Computed values

Within DFT (LDA), Ti3InN (space group Pm-3m) is found to have an energy of formation of -1.22 eV/atom. C$_2$As$_2$Te$_3$ (space group Pnma, orthorhombic) was studied in rVV10, where its energy of formation equals 0.93 eV/atom. Within DFT (LDA), Hf2SiPTe2 (space group No. 115) is found to have an energy of formation of -0.87 eV/atom. Mg$_3$La$_3$Pt$_2$Pd (space group P$\bar{6}$2m, hexagonal) was studied in DFT-r2SCAN, where its energy of formation equals -0.88 eV/atom.